monoclinic HfO2, selenium-for-oxygen substitution, O site surrounded by 3 Hf atoms averaging 2.08 Å away, m_tot(q = +3) = 1 μB, m_tot(q = +2) = 0 μB
functional: HSE06 + one-dimensional multiphonon theory
remark: it has rearranged away from the named sites; one charge is never the lowest (negative U); the host also self-traps holes; other routes probably dominate; the repulsion is overstated; such values missed their lab check badly, and real capture can be far faster
direct multiphonon capture cross-section at 300 K (hole capture at charge +2): 5.9e-23 cm²
direct multiphonon capture cross-section at 150 K (hole capture at charge +2): 1.6e-24 cm²
direct multiphonon capture cross-section at 450 K (hole capture at charge +2): 3e-22 cm²
direct multiphonon capture coefficient at 300 K (hole capture at charge +2): 3.9e-16 cm³/s
activation energy of the capture cross-section near 300 K (hole capture at charge +2): 0.11 eV

MgO (Fm-3m), P on O's site, net spin 0 μB at charge +5 and 1 μB at charge +4
functional: HSE06 + one-dimensional multiphonon theory
remark: it has rearranged away from the named sites; one charge is never the lowest (negative U); an unsure charge correction; the carrier changes its orbital on the way; one vibration describes it poorly; from an extrapolated curve; other routes probably dominate; depends on where the coupling is taken; such values missed their lab check badly, and real capture can be far faster
direct multiphonon capture cross-section at 300 K (electron capture at charge +5): 1.3e-21 cm²
direct multiphonon capture cross-section at 150 K (electron capture at charge +5): 9.2e-22 cm²
direct multiphonon capture cross-section at 450 K (electron capture at charge +5): 5.1e-21 cm²
direct multiphonon capture coefficient at 300 K (electron capture at charge +5): 2.6e-14 cm³/s
activation energy of the capture cross-section near 300 K (electron capture at charge +5): 0.06 eV

zircon-type HfSiO4, hafnium monovacancy, μ_tot(q = -3) = 1 μB, μ_tot(q = -4) = 0 μB
functional: r2SCAN + one-dimensional multiphonon theory with HSE06 coupling
remark: one charge is never the lowest (negative U); less sure for a partly filled level; a real capture probably passes through an excited state; from an extrapolated curve; other routes probably dominate; near or past the s-wave limit, so it only shows fast capture; such values missed their lab check badly, and real capture can be far faster
direct multiphonon capture cross-section at 300 K (hole capture at charge -4): 2e-15 cm²

4H-SiC (P63mc), interstitial N, net spin 1 μB at charge +2 and 0 μB at charge +1
functional: DD-r2SCAN + one-dimensional multiphonon theory with HSE06 coupling
remark: such values missed their lab check badly, and real capture can be far faster
direct multiphonon capture cross-section at 300 K (hole capture at charge +1): 7.5e-18 cm²

Si, interstitial cobalt, μ_tot(q = +1) = 2 μB, μ_tot(q = 0) = 1 μB
functional: HSE06 + one-dimensional multiphonon theory
remark: the spin is unsure; a lower electronic state was found; other routes probably dominate; such values missed their lab check badly, and real capture can be far faster
direct multiphonon capture cross-section at 300 K (electron capture at charge +1): 8.7e-15 cm²
direct multiphonon capture cross-section at 150 K (electron capture at charge +1): 1.4e-14 cm²
direct multiphonon capture cross-section at 450 K (electron capture at charge +1): 5.8e-15 cm²
direct multiphonon capture coefficient at 300 K (electron capture at charge +1): 1.8e-07 cm³/s
activation energy of the capture cross-section near 300 K (electron capture at charge +1): -0.02 eV

alpha-Al2O3 (R-3c), Pd on Al's site, net spin 1 μB at charge -2 and 0 μB at charge -3
functional: r2SCAN + one-dimensional multiphonon theory with HSE06 coupling
remark: other routes probably dominate; such values missed their lab check badly, and real capture can be far faster
direct multiphonon capture cross-section at 300 K (electron capture at charge -2): 1.6e-21 cm²

GaN, interstitial oxygen, spin-polarized, total moment 1 μB at charge state -1 and 0 μB at charge state -2, not the lowest-energy structure but a metastable one at charge state -2
functional: DD-r2SCAN + one-dimensional multiphonon theory with HSE06 coupling
remark: one charge is never the lowest (negative U); depends on where the coupling is taken; such values missed their lab check badly, and real capture can be far faster
direct multiphonon capture cross-section at 300 K (electron capture at charge -1): 5.2e-19 cm²

monoclinic Ga2O3, nitrogen-for-oxygen substitution, oxygen site having 3 gallium neighbours, mean distance 1.87 Å, excess of spin-up over spin-down worth 1 μB at charge 0 and 0 μB at charge -1, charge -1 relaxed to a metastable form
functional: HSE06 + one-dimensional multiphonon theory
remark: other routes probably dominate; such values missed their lab check badly, and real capture can be far faster
direct multiphonon capture cross-section at 300 K (electron capture at charge 0): 6.7e-18 cm²
direct multiphonon capture cross-section at 150 K (electron capture at charge 0): 1e-17 cm²
direct multiphonon capture cross-section at 450 K (electron capture at charge 0): 5e-18 cm²
direct multiphonon capture coefficient at 300 K (electron capture at charge 0): 1.5e-10 cm³/s
activation energy of the capture cross-section near 300 K (electron capture at charge 0): -0.02 eV

hexagonal La2O3 (P-3m1), Mn on La's site, net spin 3 μB at charge +1 and 4 μB at charge 0, in a metastable form at charge 0
functional: HSE06 + one-dimensional multiphonon theory
remark: one charge is never the lowest (negative U); from an extrapolated curve; other routes probably dominate; such values missed their lab check badly, and real capture can be far faster
direct multiphonon capture cross-section at 300 K (electron capture at charge +1): 1.6e-21 cm²
direct multiphonon capture cross-section at 150 K (electron capture at charge +1): 8.7e-23 cm²
direct multiphonon capture cross-section at 450 K (electron capture at charge +1): 2.4e-20 cm²
direct multiphonon capture coefficient at 300 K (electron capture at charge +1): 1.8e-14 cm³/s
activation energy of the capture cross-section near 300 K (electron capture at charge +1): 0.16 eV

m-ZrO2, rhenium-for-zirconium substitution, μ_tot(q = -2) = 1 μB, μ_tot(q = -3) = 0 μB
functional: HSE06 + one-dimensional multiphonon theory
remark: one charge is never the lowest (negative U); the spin is unsure; one vibration describes it poorly; such values missed their lab check badly, and real capture can be far faster
direct multiphonon capture cross-section at 300 K (electron capture at charge -2): 2.6e-21 cm²
direct multiphonon capture cross-section at 450 K (electron capture at charge -2): 1.4e-19 cm²
direct multiphonon capture coefficient at 300 K (electron capture at charge -2): 1.7e-14 cm³/s
activation energy of the capture cross-section near 300 K (electron capture at charge -2): 0.29 eV

Ge, substitutional rhodium impurity, μ_tot(q = +1) = 0 μB, μ_tot(q = 0) = 1 μB
functional: r2SCAN + one-dimensional multiphonon theory with HSE06 coupling
remark: such values missed their lab check badly, and real capture can be far faster
direct multiphonon capture cross-section at 300 K (hole capture at charge 0): 1.7e-16 cm²

monoclinic InGaZnO4 (P2/m, monoclinic), zinc monovacancy, ordered cation arrangement, net magnetization 1 μB (q = -1), 0 μB (q = -2)
functional: HISS + one-dimensional multiphonon theory with HSE06 coupling
remark: one charge is never the lowest (negative U); from an extrapolated curve; near or past the s-wave limit, so it only shows fast capture; such values missed their lab check badly, and real capture can be far faster
direct multiphonon capture cross-section at 300 K (hole capture at charge -2): 3.1e-13 cm²